Within LDA, cubic AlCa$_6$FeO$_2$ in Fm$\bar{3}$m is found to have a density of states within about 0.4 eV of the Fermi energy of 0.987 states/eV per atom, a near-E$_F$ spin polarization of -46.23 % and a largest single-site spin moment (m$_{max}$) of 2.647 μ_B. A neutral F interstitial in MgZn2Te3 in I-4m2 (30-atom cell, from the pure elements) was studied in HSE06 (remark: doubtful: it includes the strain energy of another functional's geometry), where its E$_f$ equals -2.4 eV. The neutral copper vacancy in tetragonal As$_4$CuZr$_2$ in P$\bar{4}$m2 (supercell size: 28 atoms) was studied in r²SCAN+SOC, where its density of states within about 0.4 eV of the Fermi energy equals 0.234 states/eV per atom. S substituting for O (3-fold site) in LuBiO4 in C2/c (1 in 16) was studied in BEEF-vdW (remark: doubtful: it includes the strain energy of another functional's geometry), where its substitution energy E$_{sub}$ equals 2.9 eV. Within HSE06, the (100) surface of AuSn in Pnma (13.0 Å film) is found to have a computed VBM–CBM gap of 0.0 eV. In experiments on bulk AuSn (B8_1, P63/mmc), the band gap is 0 eV (a metal, no gap). Ti substituting for V in HfV2WO10 in P4 (1 in 4) was studied in PBEsol (remark: doubtful: this method may have relaxed the cell to another structure than the given one), where its computed largest E$_g$ near the Fermi energy equals 1.649 eV and its computed HOMO-LUMO energy gap ΔE$_{HL}$ equals 0.000 eV. a monoclinic AgBO$_2$(001) slab in C2/c (5.7 Å thick layer) was studied in HSE12, where its computed VBM–CBM gap equals 4.5 eV. a monoclinic F$_3$InV(010) slab in C2/m (8.0 Å thick layer) was studied in vdW-DF, where its net spin moment equals 0.5 μ_B/atom. Sn substituting for Cu in SrCuO2 in Cmcm (1 in 8) was studied in HSE06 (remark: doubtful: the cell isn't fully relaxed), where its density of states within about 0.4 eV of the Fermi energy equals 0.108 states/eV per atom. Within LDA, an orthorhombic InNi$_5$(100) slab in Cmmm (5.5 Å thick layer) is found to have a net spin moment of 0.3 μ_B/atom. Within PBEsol, a rhombohedral NiRu$_5$(10$\bar{1}$0) slab in R32 (8.0 Å thick layer) is found to have a density of states within about 0.2 eV of the Fermi energy of 1.450 states/eV per atom. La substituting for Sr in Sr2CoNbO6 in Fm-3m (1 in 8) was studied in r²SCAN+rVV10 (remark: doubtful: the cells may be in different spin or electronic states, so their differences needn't come from the stated change), where its total spin magnetic moment of the cell equals 15 μ_B. A sheet of HfTeSe4 in C2/m (3 layers) was studied in r²SCAN+D3(BJ), where its valence band maximum below the vacuum level equals 5.6 eV. Within HISS, neutral antisite silver on the palladium sublattice in tetragonal Ag$_4$CaPd$_2$ in I4/mmm (supercell size: 28 atoms) is found to have a density of states within about 0.4 eV of the Fermi energy of 0.241 states/eV per atom. The neutral oxygen vacancy (next to 2 Cd, 2 Mg and 2 Zn) in orthorhombic CdMg$_6$O$_8$Zn in Cmmm (32-atom simulation cell, with respect to the elemental phases) was studied in r²SCAN+rVV10, where its E$_f$ equals 4.4 eV. Within rev-vdW-DF2, a 2D sheet of monoclinic Hf$_3$S$_2$Se$_6$Ta in P2/m (number of layers: 2) (remark: doubtful) is found to have a density of states within about 0.2 eV of the Fermi energy of 0.371 states/eV per atom. The (10-10) surface of Y3Se2 in R-3c (7.9 Å film) was studied in PBEsol, where its average distance from each atom to its closest neighbor equals 2.724 Å, its slab thickness d between the centres of the outermost atoms equals 6.610 Å and its smallest interatomic separation equals 2.669 Å. orthorhombic Mo$_2$NbSi$_4$V$_3$ in Amm2 was studied in PET-MAD-S 1.6 (machine-learned potential), where its G$_H$ equals 99.14 GPa, its E$_{VRH}$ equals 250.9 GPa, its highest zone-center phonon frequency of the computed cell equals 479.5 cm-1, its mixing energy relative to Nb$_2$MoSi$_2$ and V$_2$MoSi$_2$ in the P4/mbm structure equals 12.19 meV/atom, its VRH Poisson's ratio equals 0.266 and its polycrystalline longitudinal sound velocity equals 6.904 km/s. Within HSE06, a tetragonal Ca$_4$PbTe$_5$(001) slab in I4/mmm (15.8 Å thick layer) is found to have an electron affinity of 2.9 eV. a tetragonal Hf$_5$N$_4$(100) slab in I4/m (14.2 Å thick layer) was studied in BEEF-vdW, where its WF equals 3.1 eV. Within r²SCAN+D3(BJ), a neutral vanadium interstitial in tetragonal O$_{12}$VW$_4$ in I4/mmm (34-atom simulation cell, with respect to the elemental phases) (remark: doubtful: it includes the strain energy of another functional's geometry) is found to have an E$_f$ of -0.7 eV. Within r2SCAN, a rhombohedral Rb$_4$SSe(11$\bar{2}$0) slab in R$\bar{3}$m (8.3 Å thick layer) is found to have a specific surface energy of 0.3 J m⁻². Within r²SCAN+rVV10, a molybdenum-for-magnesium substitution in tetragonal C$_2$Mg in P4$_2$/mnm (1/16 substitution) is found to have a total spin magnetic moment of the cell of 2 μ_B and a largest single-site spin moment (m$_{max}$) of 1.208 μ_B. Within BEEF-vdW, the (110) surface of TaNb6Ru7 in C2/m (8.5 Å film) (remark: doubtful: it includes the strain energy of another functional's geometry) is found to have a specific surface energy of 2.6 J m⁻². Within PBEsol, an oxygen-for-phosphorus substitution (site 3 of 6) in orthorhombic AlAsGa$_3$P$_3$ in Pmm2 (1/12 substitution) is found to have a substitution energy E$_{sub}$ of -0.6 eV. Al substituting for Zn (9-fold site) in Pt2Zn3Sn2 in P63/mmc (1 in 18) was studied in HSE06 (remark: doubtful: it includes the strain energy of another functional's geometry), where its substitution energy E$_{sub}$ equals -0.6 eV. Within PBEsol, a nitrogen-for-sulfur substitution in rhombohedral Cs$_4$SSe in R$\bar{3}$m (1/4 substitution) is found to have a computed largest E$_g$ near the Fermi energy of 0.637 eV and a computed HOMO-LUMO energy gap ΔE$_{HL}$ of 0.637 eV. a tetragonal Ag$_5$Pt$_3$(110) slab in P4/mmm (9.9 Å thick layer) was studied in r2SCAN, where its WF equals 4.7 eV. a hexagonal Ge$_2$In$_3$La$_3$Ni(10$\bar{1}$0) slab in P$\bar{6}$2m (19.4 Å thick layer) was studied in r2SCAN, where its average distance from each atom to its closest neighbor equals 2.903 Å, its slab thickness d between the centres of the outermost atoms equals 18.10 Å and its smallest interatomic separation equals 2.783 Å. In substituting for Sn in TlSnCl3 in R3c (1 in 6) was studied in PBEsol (remark: doubtful: the moment doesn't fit the electron count, so bands are partly filled on this k-mesh), where its total spin magnetic moment of the cell equals 0.556 μ_B and its largest single-site spin moment (m$_{max}$) equals 0.165 μ_B. Within PBEsol, monoclinic Al$_{10}$AsP$_7$Sb$_2$ in Pm is found to have a volume per atom of 18 Å³/atom. Within PBEsol+DMFT, a neutral Cr-on-Ti antisite in AgCrTiS4 in P2/m (28-atom cell) is found to have a highest long-lived on-site d-electron moment in the paramagnetic (PM) phase of 3.022 μ_B and a largest instantaneous d-shell magnetic moment of 3.265 μ_B.